First-principles data

Calculations on In-site Hg (site 1 of 2) in Al2GaIn3Sb6 (No. 3) (on 1 of 6 sublattice sites) with HSE06 (remark: doubtful: it includes the strain energy of another functional's geometry) yield an energy of substitution of 1.07 eV.
Calculations on Ga-site Cd (site 2 of 3) in Ga3In2P3As2 (No. 8) (on 1 of 9 sublattice sites) with HSE06 yield a calculated largest gap near E_F of 0.996 eV and a calculated gap between the highest occupied and lowest unoccupied levels of 0.000 eV.
With HSE06, we obtain for the (010) surface of In2Mg2Ca3 (No. 71) (thickness t = 10.0 Å) a workfunction of 3.52 eV.
Calculations on TiZrSeTe3 (No. 6) with MS1 yield an average DOS within approximately ±0.4 eV of the Fermi level of 0.346 states/eV per atom.
Calculations on the (10-11) surface of Al2HfSc4 (No. 166) (thickness t = 4.1 Å) with HSE06 yield an average DOS within approximately ±0.2 eV of the Fermi level of 1.202 states/eV per atom.
Calculations on Pd substituting for Cu (next to 4 Ag and 8 Cu) in AgCu3 (C2/m) (5.56% Pd) with r2SCAN yield an a-axis lattice constant of 8.700 Å, a b-axis length of 2.682 Å, a lattice constant c of 4.613 Å, a mean dopant-site bond length (CN = 12) of 2.665 Å and a change in average atomic volume of 1.338 %.
With HSE06, we obtain for the (100) surface of ordered Mg0.5Hg0.5S (No. 33) (thickness t = 7.1 Å) an ionization potential of 6.70 eV.
Calculations on ScNbO4 (C2/c) with r2SCAN yield a mean atomic volume of 11.0 Å^3/atom.
With HSE06, we obtain for the (110) surface of Pb2Ti3O8 (C2/m) (10.6 Å film) an EA of 2.37 eV.
With r2SCAN, we obtain for F-site S in MnTl2MgF6 (No. 225) (on 1 of 18 sublattice sites) (remark: doubtful: the moment doesn't fit the electron count, so bands are partly filled on this k-mesh) a cell spin magnetic moment of 15 Bohr magnetons and a max. atomic spin moment m_s of 4.428 Bohr magnetons.
With r2SCAN, we obtain for V substituting for Ti in Zr3Ti2Sb3 (P63/mcm) (1 in 8) an average DOS within approximately ±0.4 eV of the Fermi level of 0.843 states/eV per atom.
Calculations on CdNa2GeO4 (No. 82) with r2SCAN yield a wavenumber of the lowest-lying optical phonon at the Brillouin zone centre (negative if imaginary) of 126.6 cm-1.